formula, symmetry, method, result
rhombohedral In₃Al₂PAs₄, #160, TASK, direction-averaged hole mass mh (harmonic mean) 0.223 m0
rhombohedral Ga₅AlSb₆, #146, r2SCAN-L, theoretical Eg (direct) 0.362 eV